Simulation summary

Task: estimate the DFT (r2SCAN) result for a Zn atom (neighbours O at 1.88, 1.91 and 1.96 Å; H at 1.57 Å; nearest metal Ga at 2.86 Å; 1.57 Å from the defect) at interstitial H (charge 0; as H on metal; nearest metals Zn at 1.6 Å, Ga at 3.5 Å, Ga at 4.1 Å, Ga at 4.2 Å and In at 4.4 Å) in reduced-density amorphous InGaZnO4 (ρ = 4.75 g cm⁻³) (remark: a learned potential made the glass; this form is never the stable one in HSE06).
Answer: net s spin on the atom (in its PAW sphere) -0.014 electrons, net p spin on the atom (in its PAW sphere) 0.023 electrons and net d spin on the atom (in its PAW sphere) 0.145 electrons